Computed values

HSE06 on r2SCAN geometries run on amorphous In-Ga-Zn oxide (In:Ga:Zn = 4:1:1), O atom (bonded to 2 In and 1 Zn; 3.02 Å from the defect) at interstitial H (charge -1; as H on metal; nearest metals In at 1.8 Å, Zn at 2.1 Å, In at 2.6 Å, Zn at 2.8 Å and In at 3.0 Å) (remark: such values missed their lab check; a learned potential made the glass; usually not the lowest form at this charge) finished: nuclear quadrupole coupling constant C_Q of ¹⁷O = 5.59 MHz
dielectric-dependent range-separated hybrid r2SCAN run on vanadium on W's site in free-standing monolayer 2H-WTe2 (remark: depends on the cell's size; such values missed their lab check) finished: donor level (+/0) above E_v = 0.10 eV, donor level (+/0) below E_c = 1.80 eV, CTL (+1/0) w.r.t. vacuum = -5.10 eV
transition-state theory on r2SCAN on r2SCAN+rVV10 geometries run on OSG (SiCOH) with one methyl group per three Si atoms (modeled as Si30C10O55H30), one Xe atom (remark: not checked against measurements; the glass is a bond-switching model; uncertain by an order of magnitude or more; a real film may be far more permeable; in some cells the top is approximate, as no saddle converged) finished: base-10 logarithm of the dilute-gas permeability P in mol/(m s Pa) at 25 °C, median across 5 cells = -35.1, base-10 logarithm of the dilute-gas permeability P in mol/(m s Pa) at 200 °C, median across 5 cells = -27.3, base-10 logarithm of the dilute-gas permeability P in mol/(m s Pa) at 400 °C, median across 5 cells = -23.4
r2SCAN+rVV10 run on a shorted capacitor of wurtzite Al0.67Sc0.33N (0001) between Ti-ended TiN(111) electrodes, 8 cation planes thick, ordered alloy with zigzag chains of the rarer cation, at -1% biaxial strain, rock-salt TiN strained to fit the film, abrupt single-domain model, at the interface that the polarization points toward (remark: not checked against measurements; the electrode is strained by up to 6.5%) finished: areal number density of film Sc to electrode Ti contacts = 25.8 per nm², shortest Sc(film)–Ti(electrode) distance = 2.77 Å, ⟨d⟩ of Sc(film)–Ti(electrode) contacts = 3.67 Å, areal number density of film Al to electrode Ti contacts = 22.1 per nm², shortest Al(film)–Ti(electrode) distance = 3.01 Å, ⟨d⟩ of Al(film)–Ti(electrode) contacts = 3.03 Å